Computed values

C₁₅H₈ClNO₂ (P1̄, #2)
functional: r2SCAN+rVV10
formation enthalpy: -0.11 eV per atom

Ca₅As₄ (Cmce, #64)
functional: r2SCAN+rVV10
electron effective mass: 0.83 mₑ

RbAgTe (P63/mmc)
functional: r2SCAN+rVV10
principal EFG component Vzz at the Rb site: -1.59 ×10²¹ V/m²
EFG asymmetry parameter η at the Rb site: 0.00
abs(CQ) for Rb: 5.12 MHz
highest zero-field quadrupole resonance frequency of the Rb nuclei: 2.56 MHz
principal EFG component Vzz at the Ag site: 17.2 ×10²¹ V/m²
EFG asymmetry parameter η at the Ag site: 0.00

aluminium orthovanadate (AlVO₄) (I4̄, #82)
functional: r2SCAN with spin–orbit coupling
magnitude of the valence-band spin splitting: 0.00 meV
spin splitting of the conduction band: 0.00 meV

Ca₂NiAgN (P4/mmm, #123)
functional: DFT (r2SCAN)
elastic constant C11: 134 GPa
elastic constant C12: 25.0 GPa
elastic constant C13: 43.5 GPa
elastic constant C33: 236 GPa
elastic constant C44: 34.2 GPa
elastic constant C66: 25.6 GPa

LaY5P6 (C2/m)
functional: DFT (r2SCAN)
La-5d N(EF) per eV per La atom: 0.073
La-4f N(EF) per eV per La atom: 0.019
Y-4d N(EF) per eV per Y atom: 0.060
P-3p N(EF) per eV per P atom: 0.065

Hf₃SnC (Cmcm, #63)
functional: DFT (r2SCAN)
ρλ product along the least favorable axis: 34.3 ×10⁻¹⁶ Ω m²

Cu₄PbP₁₀ (R3m, #160)
functional: DFT (r2SCAN)
shortest P–P bond length: 2.19 angstrom
shortest Cu–P distance: 2.21 angstrom
shortest Pb–P distance: 2.85 angstrom

La₂IrPd₃Sn₄ (P4̄m2, #115)
functional: DFT (r2SCAN)
plasma frequency ωp: 4.03 eV
√⟨v_F²⟩: 5.04 ×10⁵ m/s
figure of merit ρ0λ: 15.9 ×10⁻¹⁶ Ω m²
plasma frequency along the direction where it is lowest: 2.80 eV
largest principal value of ωp: 4.53 eV
ρ × λ (best axis): 12.6 ×10⁻¹⁶ Ω m²

Pd₈Sb₂S (C2/m, #12)
functional: DFT (r2SCAN)
avg. Bader charge (Pd): -0.11 e
avg. Bader charge (Sb): 0.62 e
avg. Bader charge (S): -0.40 e

PbFeP₂O₇ (P2₁/c, #14)
functional: hybrid DFT (HSE06)
calculated band gap: 4.09 eV

Sr₂ZrVO₆ (P2₁/c, #14)
functional: r2SCAN+U
abs(CQ) for Zr: 25.8 MHz
highest zero-field quadrupole resonance frequency of the Zr nuclei: 7.53 MHz
principal EFG component Vzz at the V site: 7.19 ×10²¹ V/m²
EFG asymmetry parameter η at the V site: 0.11
abs(CQ) for V: 9.04 MHz
highest zero-field quadrupole resonance frequency of the V nuclei: 1.93 MHz

Rb₃NaAu₂As₂ (Pm, #6)
functional: r2SCAN+rVV10
formation enthalpy: -0.54 eV per atom

TcH₂Br₆ (C2/c, #15)
functional: r2SCAN+rVV10
largest sphere-integrated spin magnetisation: 1.99 μ_B

K₂CuCoCl₆ (P1̄, #2)
functional: r2SCAN+U
abs(CQ) for Cu: 63.0 MHz
highest zero-field quadrupole resonance frequency of the Cu nuclei: 31.5 MHz
principal EFG component Vzz at the Co site: 8.35 ×10²¹ V/m²
EFG asymmetry parameter η at the Co site: 0.01
abs(CQ) for Co: 84.8 MHz
highest zero-field quadrupole resonance frequency of the Co nuclei: 18.2 MHz

Y₃CuAl₃Ge₂ (P6̄2m, #189)
functional: DFT (r2SCAN)
ε2 at 0.5 eV excluding the intraband (Drude) term: 31
ε2 at 0.75 eV excluding the intraband (Drude) term: 15
ε2 at 1 eV excluding the intraband (Drude) term: 15
ε2 at 1.25 eV excluding the intraband (Drude) term: 22
ε2 at 1.5 eV excluding the intraband (Drude) term: 38
ε2 at 2 eV excluding the intraband (Drude) term: 26

Ti₃CoPd₂ (P4/mmm, #123)
functional: DFT (r2SCAN)
ε1 at 633 nm: -0.14
imaginary part of the dielectric function at 633 nm: 14

YPu₅P₆ (C2/m, #12)
functional: DFT (r2SCAN)
shortest Pu–P distance: 2.85 angstrom
shortest Y–P distance: 2.86 angstrom

Fe₁₄ZnAl (P4/mmm, #123)
functional: DFT (r2SCAN)
Zn atomic magnetic moment μ(Zn): -0.09 μ_B
Al atomic magnetic moment μ(Al): -0.15 μ_B

KLiThTe₃ (P2₁/m, #11)
functional: r2SCAN+rVV10
calculated minimum direct band gap with spin-orbit coupling: 1.59 eV

Pd₅In (Cmmm, #65)
functional: DFT (r2SCAN)
calculated band gap: 0.00 eV

Sc₅S₂ (C2/c, #15)
functional: DFT (r2SCAN)
shortest Sc–S distance: 2.57 angstrom

Hf₃Co₄P₄ (Immm, #71)
functional: DFT (r2SCAN)
net magnetic moment μ: 0.00 Bohr magnetons per atom

SrPdAg₂In (Imm2, #44)
functional: DFT (r2SCAN)
principal EFG component Vzz at the Sr site: 4.44 ×10²¹ V/m²
EFG asymmetry parameter η at the Sr site: 0.24
abs(CQ) for Sr: 32.7 MHz
highest zero-field quadrupole resonance frequency of the Sr nuclei: 5.43 MHz
principal EFG component Vzz at the Pd site: -5.83 ×10²¹ V/m²
EFG asymmetry parameter η at the Pd site: 0.73

Rb₆HBr₃F₂ (C2/m, #12)
functional: r2SCAN with spin–orbit coupling
magnitude of the valence-band spin splitting: 0.00 meV
linear-in-k valence-band spin-splitting parameter: 0.00 eV Å
spin splitting of the conduction band: 0.00 meV
coefficient α of the linear-in-k spin splitting in the conduction band: 0.00 eV Å

Ba₂ZnTcO₆ (Fm3̄m, #225)
functional: DFT (r2SCAN)
mean atoms-in-molecules (AIM) basin volume for Ba: 20.9 Å3
mean atoms-in-molecules (AIM) basin volume for Zn: 8.6 Å3
mean atoms-in-molecules (AIM) basin volume for Tc: 8.8 Å3
mean atoms-in-molecules (AIM) basin volume for O: 12.1 Å3

Ba2ZnZrS5 (Cmc21)
functional: r2SCAN+rVV10
electron effective mass: 0.63 mₑ

Dion–Jacobson layered perovskite RbPb₂Nb₃O₁₀
functional: DFT (r2SCAN)
effective hole mass parallel to the ab plane: 0.51 mₑ

Mg₂Rh₅GeP₂ (P4/mbm, #127)
functional: DFT (r2SCAN)
ħω_p (intraband, unscreened): 4.40 eV
lowest principal unscreened plasma frequency: 2.93 eV
lowest bulk plasmon energy: 19.90 eV
plasmonic quality factor −ε1/ε2 at 633 nm: 0.05
total solar absorptance of an opaque surface: 44 %
VLT (10 nm film): 31 %

Ni5As (C2/m)
functional: DFT (r2SCAN)
ρλ product along the least favorable axis: 11.1 ×10⁻¹⁶ Ω m²
transport spin polarization: 49 %

TiRhPt (P6₃/mmc, #194)
functional: DFT (r2SCAN)
principal EFG component Vzz at the Ti site: 3.43 ×10²¹ V/m²
EFG asymmetry parameter η at the Ti site: 0.00
abs(CQ) for Ti: 20.5 MHz
highest zero-field quadrupole resonance frequency of the Ti nuclei: 4.39 MHz
principal EFG component Vzz at the Rh site: 7.60 ×10²¹ V/m²
EFG asymmetry parameter η at the Rh site: 0.00

SrMgPd₂Ga (I4̄m2, #119)
functional: DFT (r2SCAN)
C_abs/V of a small sphere in water (400–700 nm): 30 μm²/μm³
C_abs/V of a small sphere in water (700–1350 nm): 3.9 μm²/μm³